crystal; method; remark; s.d. over sites of ΔE(hydride → OH next to two trapped electrons) for q = -1 [eV]
H interstitial in amorphous In-Ga-O (In:Ga = 2:1); HISS; "a learned potential made the glass; not checked against measurements; some of its traps are shallow in r2SCAN, and may ionise in a larger cell"; 0.61
interstitial H in non-crystalline InGaZnO₄; HSE06; "a learned potential made the glass; not checked against measurements; some of its traps are shallow in r2SCAN, and may ionise in a larger cell"; 0.45
interstitial H in amorphous In-Ga-Zn oxide (In:Ga:Zn = 1:1:2); HISS; "a learned potential made the glass; not checked against measurements; some of its traps are shallow in r2SCAN, and may ionise in a larger cell"; 0.39